Boltzmann equation in PET-OMat, on a structure that the potential relaxed and DFT didn't predicts that MgNiO₂ (No. 129) (temperature: 300) has a fraction of the scattering of heat-carrying phonons arising from four-phonon (4ph) processes at room temperature in a Boltzmann transport calculation with a machine learning interatomic potential (MLIP) of 5.6 %, a phonon mean-free-path at a normalised accumulated thermal conductivity of 0.5 at room temperature (Peierls–Boltzmann equation, ML interatomic potential) of 102.7 nm, a phonon thermal conductivity along a at room temperature from the BTE with MLIP force constants of 19.58 W/m-K, a lattice thermal conductivity along the b axis at room temperature from the Boltzmann transport equation with a machine-learning potential of 19.58 W/m-K and a lattice contribution to the c-axis thermal conductivity at room temperature from Boltzmann transport theory with a machine learning potential (MLP) of 21.64 W/m-K.
Boltzmann equation in PET-MAD, on a structure that the potential relaxed and DFT didn't gives Au4ScGa3O8 (P63/mmc) (temperature: 300, grain: 50) a fraction of the scattering of heat-carrying phonons arising from four-phonon (4ph) processes at room temperature in a Boltzmann transport calculation with a machine learning interatomic potential (MLIP) of 11.1 %, a phonon mean-free-path at a normalised accumulated thermal conductivity of 0.5 at room temperature (Peierls–Boltzmann equation, ML interatomic potential) of 67.3 nm, a phonon thermal conductivity along a at room temperature from the BTE with MLIP force constants of 9.58 W/m-K, a lattice thermal conductivity along the b axis at room temperature from the Boltzmann transport equation with a machine-learning potential of 9.58 W/m-K, a lattice contribution to the c-axis thermal conductivity at room temperature from Boltzmann transport theory with a machine learning potential (MLP) of 18.70 W/m-K and a direction-averaged κ_L for 50 nm grains at room temperature from the phonon BTE with an MLIP of 5.41 W/m-K.
Boltzmann equation in PET-OMat, on a structure that the potential relaxed and DFT didn't gives Mg8Ni3Mn2O13 (P-1) (temperature: 300) a fraction of the scattering of heat-carrying phonons arising from four-phonon (4ph) processes at room temperature in a Boltzmann transport calculation with a machine learning interatomic potential (MLIP) of 4.0 %, a phonon mean-free-path at a normalised accumulated thermal conductivity of 0.5 at room temperature (Peierls–Boltzmann equation, ML interatomic potential) of 42.6 nm, a phonon thermal conductivity along a at room temperature from the BTE with MLIP force constants of 10.26 W/m-K, a lattice thermal conductivity along the b axis at room temperature from the Boltzmann transport equation with a machine-learning potential of 11.15 W/m-K and a lattice contribution to the c-axis thermal conductivity at room temperature from Boltzmann transport theory with a machine learning potential (MLP) of 9.92 W/m-K.
Boltzmann equation in PET-MAD, on a structure that the potential relaxed and DFT didn't gives Si₃₁C₃₃ (No. 215) (temperature: 300) a fraction of the scattering of heat-carrying phonons arising from four-phonon (4ph) processes at room temperature in a Boltzmann transport calculation with a machine learning interatomic potential (MLIP) of 1.5 %, a phonon mean-free-path at a normalised accumulated thermal conductivity of 0.5 at room temperature (Peierls–Boltzmann equation, ML interatomic potential) of 650.4 nm, a phonon thermal conductivity along a at room temperature from the BTE with MLIP force constants of 262.92 W/m-K, a lattice thermal conductivity along the b axis at room temperature from the Boltzmann transport equation with a machine-learning potential of 262.92 W/m-K and a lattice contribution to the c-axis thermal conductivity at room temperature from Boltzmann transport theory with a machine learning potential (MLP) of 262.92 W/m-K.